Formula & Case & Theory & Remark & ΔΔE_TS (covered − clean, each vs. gas phase) [eV] \\
\hline
the reaction H2* → 2 H* on Ru(10-15) precovered with 1.8 chd per nm² & 1.69 nm² cell, chd: 1,3-cyclohexadiene & rev-vdW-DF2 & this method missed its lab check on clean surfaces' barriers; the clean surface's cell may differ in width & -0.04 \\
the reaction CH3CH(CH3)OH* → CH3C(CH3)OH* + H* on Rh(111) precovered with 1.3 hfac per nm² & 1.57 nm² cell, hfac: hexafluoroacetylacetonate & r²SCAN+rVV10//rev-vdW-DF2 & the same calculation in rev-vdW-DF2 missed its lab check on clean surfaces' barriers; the slab's lower magnetic state isn't used; the clean surface's cell may differ in width & -0.27 \\
Mo(CH$_2$CHCH$_2$)$_3$(CH$_2$CHCH)* dissociation into Mo(CH$_2$CHCH$_2$)$_3$* and CH$_2$CHCH* on O-precovered Mo(110) (9.1 O/nm²) & 1.75 nm² cell & RPBE//rev-vdW-DF2 & the clean surface was searched harder than the layer; the clean surface's cell may differ in width; the clean surface's value is doubtful & 2.94 \\
reaction TiCpCl3* → Ti(cyclo[CCHCHCHCH])Cl3* + H* on Al-terminated Al3Ti(110) precovered with 2.9 CH3CH(CH2)CH3 per nm² & 1.4 nm² cell & rev-vdW-DF2 & this method missed its lab check on clean surfaces' barriers; the layer rearranges into a higher form than its reference, and a lower one may exist; the search may have missed a lower arrangement of the layer & 0.17 \\
reaction Ni(EtCp)2* → Ni(EtCp)* + (EtCp)* on Al/Ni-terminated NiAl(110) precovered with 12.2 Al per nm² & 1.64 nm² cell & rev-vdW-DF2 & this method missed its lab check on clean surfaces' barriers; DFT didn't follow the whole path; it binds differently on the clean surface; the clean surface's value is doubtful & -0.47 \\
reaction SiH$_2$I$_2$* → SiH$_2$I* + I* on Ru/Si-terminated CsCl-type RuSi(110) precovered with 7.2 Cl per nm² & 0.97 nm² cell & optB88-vdW//rev-vdW-DF2 & the same calculation in rev-vdW-DF2 missed its lab check on clean surfaces' barriers; the surface itself rearranges; only an estimate, as no saddle converged; it binds differently on the clean surface; the clean surface's value is doubtful & 1.12 \\
the reaction Ir(cod)(Cp)* → Ir(Cp)* + cod* on Ir(111) precovered with 5.6 CO per nm² & 1.61 nm² cell, cod: 1,5-cyclooctadiene & RPBE//rev-vdW-DF2 & the barrier may be too high, as the path starts above the reactants' lowest state; DFT didn't follow the whole path; the clean surface's value is doubtful & 1.29 \\
the reaction SiH2I2* → SiHI2* + H* on Si-terminated tetragonal MoSi2(112) precovered with 14.5 F per nm² & 1.24 nm² cell & rev-vdW-DF2 & this method missed its lab check on clean surfaces' barriers; the layer has a lower arrangement that the search missed; the surface itself rearranges; the layer rearranges into a higher form than its reference, and a lower one may exist; may include a further rebuilding of the surface; the clean surface was searched harder than the layer; it binds differently on the clean surface & 1.27 \\
the reaction Ti(N(CH3)2)3(Cp)* → Ti(N(CH3)2)2(Cp)* + N(CH3)2* on Si-terminated C54-TiSi2(111) precovered with 13.2 H per nm² & 1.82 nm² cell & r²SCAN+rVV10//rev-vdW-DF2 & the same calculation in rev-vdW-DF2 missed its lab check on clean surfaces' barriers; the surface itself rearranges; counts from the reactant's rearranged layer; the top may be too high, as its layer is in a higher form than the reactant's; the search may have missed a lower arrangement of the layer; may include a further rebuilding of the surface; it binds differently on the clean surface & 0.75 \\
dissociation of adsorbed HI into adsorbed H and I on the Si-terminated (112) surface of tetragonal WSi$_2$ at an initial oxygen coverage of 14.5 atoms/nm² & 1.24 nm² cell & RPBE//rev-vdW-DF2 & the layer has a lower arrangement that the search missed; the barrier may be too high, as the path starts above the reactants' lowest state; the surface itself rearranges; the layer rearranges into a higher form than its reference, and a lower one may exist; may include a further rebuilding of the surface; the clean surface's value is doubtful & 2.23 \\
bond scission step SiHCl$_3$* → SiCl$_3$* + H* on the Ni/Si-terminated (111) facet of NiSi at an initial coverage of 6.9 Cl* per nm² & 1.16 nm² cell & optB88-vdW//rev-vdW-DF2 & the same calculation in rev-vdW-DF2 missed its lab check on clean surfaces' barriers; the barrier may be too high, as the path starts above the reactants' lowest state; the layer rearranges into a higher form than its reference, and a lower one may exist; it binds differently on the clean surface & 0.83 \\
reaction NiCp(NO)* → Ni(Cp)* + NO* on Ni-terminated δ-Ni2Si(100) (axes b < a < c) precovered with 5.7 CH3 per nm² & 1.05 nm² cell & optB88-vdW//rev-vdW-DF2 & the same calculation in rev-vdW-DF2 missed its lab check on clean surfaces' barriers; the layer rearranges into a higher form than its reference, and a lower one may exist; DFT didn't follow the whole path; it binds differently on the clean surface & 1.32 \\
hydrogen transfer to the surface (C$_2$H$_5$* → C$_2$H$_4$* + H*) on Si-terminated NiSi$_2$(111) with an initial Si adatom density of 15.6 nm⁻² & 1.15 nm² cell & RPBE//rev-vdW-DF2 & the barrier may be too high, as the path starts above the reactants' lowest state; the surface itself rearranges & 0.42 \\
SiH$_2$I$_2$* → SiH$_2$I* + I* on Si-terminated PtSi(011) (b < a < c) with 5.1 F nm⁻² preadsorbed & 1.58 nm² cell & r²SCAN+rVV10//rev-vdW-DF2 & the same calculation in rev-vdW-DF2 missed its lab check on clean surfaces' barriers; the barrier may be too high, as the path starts above the reactants' lowest state; the surface itself rearranges; the layer rearranges into a higher form than its reference, and a lower one may exist; it binds differently on the clean surface & 1.21 \\